compound	system	functional	remark	enthalpy at 298 K relative to the separated reactants [kJ/mol]
reactant complex of the gas-phase reaction HfCpCl3 + Si(OH)(OSiH3)3 → Hf(OH)Cl3 + Si(OSiH3)3(cyclo[CHCHCHCHCH])	singlet; second reactant: a molecular model of a lone silanol; surface modeled: silica	PW6B95-D3(BJ)//ωB97X-D3(BJ)	not checked against measurements	-67.2
reactant complex of the gas-phase oxidative addition Ru(tmm)(CO)2 + SiHCl3 → RuH(SiCl3)(tmm)(CO)2	singlet; tmm: trimethylenemethane	ωB97M-V//ωB97X-D3(BJ)	not checked against measurements	-60.7
post-reaction complex for the gas-phase ligand metathesis TaBr5 + GeH4 → TaHBr4 + GeH3Br	singlet	PBE0-D3(BJ)//ωB97X-D3(BJ)	not checked against measurements	17.6
gas-phase BBr3···Al(C2H5)3 adduct formed prior to ligand exchange to BBr2CH2CH3 and Al(C2H5)2Br	singlet	PW6B95-D3(BJ)//ωB97X-D3(BJ)	not checked against measurements	-27.3